Calculated properties

formula & symmetry & case & functional & G0W0 driving force for photocatalytic hydrogen evolution at pH 7 [eV] & depth of the G₀W₀ valence band maximum below the water oxidation level at pH 7 [eV] & lesser of the hydrogen and oxygen evolution margins in neutral water from single-shot GW [eV] \\
\hline
orthorhombic sodium tantalum oxide(010) & Pnma, No. 62 & against: water & band alignment in G0W0 (on r²SCAN's bands) & 1.64 & 1.75 & 1.64 \\